formula & system & method & remark & result \\
\hline
N(CH$_{3}$)$_{2}$ on Al-terminated Al$_{3}$Ti(110) with 11.4 C atoms per nm² preadsorbed & in-plane cell area 1.4 nm² & rev-vdW-DF2 & the surface itself rearranges; an adsorbed state may be short-lived; may include a further rebuilding of the surface & smallest bond length between N of the adsorbate and Al of the surface 2.00 Å; d(C–H) in the adsorbate 1.10 Å; d(C–N) in the adsorbate 1.48 Å \\
adsorbed NH on CoAl(110) (mixed Al/Co termination, Al precoverage 14.3 nm⁻²) & in-plane cell area 0.91 nm² & rev-vdW-DF2 & - & smallest bond length between N of the adsorbate and Al of the surface 1.91 Å; d(N–H) in the adsorbate 1.03 Å \\